Calculated properties

| compound | system | functional | remark | IR band intensity per simulation cell (electric field along the surface normal) [km/mol] |
|---|---|---|---|---|
| SiO2(101) (α-cristobalite, 4.9 single silanols/nm²) | band of the bend of OH bonded to Hf and Si (mixed with the Si-O stretch of OH bonded to Si; bend of OH bonded to Si; the higher in wavenumber of 2 such; 2 modes per cell) at the reacting site before the step Hf-O-H* + InMe3 → Hf-O-InMe2* + CH4 (earlier: HfCl4 binds at O-H and loses Cl as HCl, then H2O replaces the grafted group's Cl with OH, releasing HCl (three times)), A_cell = 1.6 nm² | r2SCAN+rVV10 | not checked against measurements | 17 |